DFT results

| compound | theory | remark | reaction energy (each species adsorbed separately) [eV] |
|---|---|---|---|
| cyclo[CCCCH(O)CHCH](ads) → CCHCHCH(O)CC(ads) on Mo(321) | optB88-vdW//rev-vdW-DF2 | not checked against measurements | -0.55 |